Calculations on near-interfacial H_i defect in an a-ZrO2/a-Al2O3 stack (amorphous ZrO2 layer, 1.9 Å away from interface 2, bonded to 1 oxygen when the charge is +1 and to 2 zirconium when it is -1) with DFT-HSE06 (remark: one site in one model; a metastable level; the glass itself may hold the carrier; the H stays a proton, with its electrons on the stack's own atoms; this method missed its lab check; includes rebonding) yield an E − E_V of amorphous ZrO2 for the vertical +1 → 0 transition of 5.21 eV, a Franck-Condon shift in the final state of the +1 → 0 charge transition of 0.84 eV, an E − E_V of amorphous ZrO2 for the vertical 0 → +1 transition of 3.42 eV, a Franck-Condon shift in the final state of the 0 → +1 charge transition of 0.95 eV and a mass-weighted atomic displacement on charge capture or emission, ΔQ (+1/0) of 5.8 amu^½ Å.